Simulation summary

At the PBEsol level, MnFe2Ni2 (P4/mmm) (remark: doubtful: it relaxed to a cell whose proportions differ from the given one's by over 8%) shows a volume per atom of 10.6 Å^3/atom.